Computed values

Q: What does RPBE ΔSCF on r2SCAN+rVV10 geometries give for a surface Pd atom (bonded to 9 Pd, and to N and Ti of the adsorbate; 0.2 Å above the adsorbate-free surface's top heavy atom; one of 2 alike) beside the adsorbed product of the step Ti(NMe2)4 → Ti(NMe2)3* + NMe2* on clean (111) surface of palladium (coverage 0.95 × 10¹⁴ cm⁻²) (remark: its lab check passed, but had no case like this; the product may have lower forms)?
A: The Pd 3d5/2 BE (vs. E_F, one-point calibration to experiment) is 335.42 eV and the Pd 3d5/2 BE shift from the substrate signal is 0.33 eV.